Simulation summary

## hexagonal zirconium nitride (ZrN) (P63/mmc, No. 194)
LDA results
average DOS within approximately ±0.2 eV of the Fermi level: 0.256 states/eV per atom

## B2 HfRu (Pm-3m), (110) surface, 9.1 Å film
PBE results
average DOS within approximately ±0.2 eV of the Fermi level: 0.571 states/eV per atom

## C40 TaSi2 (P6222)
PBEsol results
average DOS within approximately ±0.2 eV of the Fermi level: 0.341 states/eV per atom

## orthorhombic Co4Fe (Immm, No. 71), (001) slab, slab thickness = 12.6 Å
vdW-DF-cx results
average DOS within approximately ±0.2 eV of the Fermi level: 1.083 states/eV per atom
near-EF spin polarization: -70.69 %
maximum spin magnetic moment on a single atom: 2.631 μ_B

## rhombohedral AuPd (R-3m, No. 166), (10-10) slab, slab thickness = 6.5 Å
PBE results
average DOS within approximately ±0.2 eV of the Fermi level: 0.967 states/eV per atom

## CoNi2Si6 (Immm)
PBEsol results
average DOS within approximately ±0.2 eV of the Fermi level: 0.148 states/eV per atom

## FeCo, (110) slab, approximately 8 Å thick, with Al on the outermost Fe sites
PBE results
average DOS within approximately ±0.2 eV of the Fermi level: 0.614 states/eV per atom
near-EF spin polarization: -7.61 %
maximum spin magnetic moment on a single atom: 2.644 μ_B

## monoclinic Pd3Pt2 (C2/m, No. 12), (100) slab, slab thickness = 12.1 Å
WC results
average DOS within approximately ±0.2 eV of the Fermi level: 2.035 states/eV per atom